Crystal	Space group	Case	Theory	Remark	Result	observed
TiWSiO7	P21, monoclinic	-	hybrid DFT (HSE06)	-	theoretical band gap 4.5 eV	-
Mg3BeGa8Te16	P-4, tetragonal	-	the study of doping limits (r2SCAN, against HSE06's band edges)	-	p-type doping limit above the valence-band top 0.83 eV; n-type doping limit below the conduction-band bottom 0.73 eV; lower doping limit 0.73 eV	-
Zr25Pd27Sn26	R3, rhombohedral	-	DFT (r2SCAN)	-	energy of formation -0.8 eV per atom	-
Li3Ga5N6	R3m, rhombohedral	-	hybrid DFT (HSE06)	-	theoretical band gap 3.0 eV	-
TiNiSi-type MnCoGe	-	-	DFT (r2SCAN)	-	bulk modulus 152 GPa	-
Ga26PbGeAs26	R3m, rhombohedral	-	r2SCANh	-	net moment 0.0 μB per atom	-
MoZn4In8Sn3Sb15Te	Cm	-	r2SCAN+rVV10	-	volume 33 Å³ per atom	-
Th2N2Te	P42/nmc, tetragonal	-	hybrid DFT (HSE06)	-	theoretical least direct gap 2.89 eV	-
arsenic telluride	P21/c, monoclinic	-	HSE06+D3	-	theoretical band gap 0.6 eV	band gap = 1.0 eV
BaSc24S25	I4/m	-	DFT (r2SCAN)	-	bulk modulus 101 GPa	-
Li2Y14IrO14I19	P-1, triclinic	-	DFT (r2SCAN)	-	energy of formation -2.6 eV per atom	-
NaSiBO4	P1, triclinic	-	DFT (r2SCAN)	-	net moment 0.0 μB per atom	-
Cd2In8SnSe3S13	R3m, rhombohedral	-	r2SCAN+rVV10	-	energy of formation -0.7 eV per atom	-
NaZr2N3	C2/m, monoclinic	-	DFT (r2SCAN)	-	net moment 0.0 μB per atom	-
Cs3Tb2Te2BrCl4	Pmmn, orthorhombic	-	hybrid DFT (HSE06)	4f levels left out	theoretical band gap 2.7 eV	-
ordered InAs0.25P0.75	Amm2, orthorhombic	-	r2SCAN+rVV10	-	density 4.98 g/cm³; energy above competing phases 4 meV/atom; cohesive energy 3.39 eV/atom	-
TeO2	P2/c	-	r2SCAN+rVV10	-	energy above competing phases 59 meV/atom	-
Al2Si2O7	P43212, tetragonal	-	DFT (r2SCAN)	-	net moment 0.0 μB per atom	-
Cs3ScBr6	R-3c	-	r2SCAN+rVV10	-	bulk modulus 11 GPa	-
(100) ScTiAl4 surface	F-43m, cubic	-	DFT (r2SCAN)	-	surface energy 1.6 J/m²	-
HfMo6S14Cl12	P-3m1, trigonal	-	r2SCAN+D4	-	volume 24 Å³ per atom	-
ordered In0.5Ga0.5S	Pmn21, orthorhombic	-	r2SCAN+rVV10	-	volume 22 Å³ per atom	-
cadmium silicon phosphide	P41212, tetragonal	-	r2SCAN+rVV10	-	energy of formation -0.2 eV per atom	CdSiP2 (I-42d): formation enthalpy = -108.8 kJ/mol
Ta6AlBi	I4/mmm, tetragonal	-	DFT (r2SCAN)	-	largest atomic moment 0.23 μB; magnetisation 0.00 T; size of the spin polarisation at Fermi level 0.00 %; lead of parallel spins over the best other order -12 meV per magnetic atom	-
Ba32Y15CuO48F16	Cm, monoclinic	-	DFT (r2SCAN)	-	net moment 0.0 μB per atom	-
TiBrCl	R3m, rhombohedral	-	HSE06+D3	-	theoretical least direct gap 2.62 eV; density 3.83 g/cm³	-
anti-bixbyite magnesium nitride	-	-	r2SCAN, without spin-orbit coupling, at 300 K	-	density-of-states mass of the electrons 0.22 mₑ; density-of-states mass of the holes 15.70 mₑ	-
TiAl2Si	Pmma	-	DFT (r2SCAN)	-	bulk modulus 112 GPa	-
TlCa5Co2(SeO3)8	P2/c, monoclinic	-	r2SCAN+U	the magnetic order is undecided	net moment 0.2 μB per atom	-
La3Cu5	R-3m, rhombohedral	-	DFT (r2SCAN)	-	shear modulus 15 GPa; Young's modulus 40 GPa	-
Ti3Sn	Fm-3m, cubic	-	DFT (r2SCAN)	-	energy of formation -0.3 eV per atom	-
PtMo2O8	P2/c	N on O's site	the study of a defect (r2SCAN+rVV10, along one configuration coordinate)	relaxed again to an a axis 9% shorter than its try's	room-temperature width of the acceptor's emission band 0.51 eV; defect's Huang-Rhys factor 11.9	-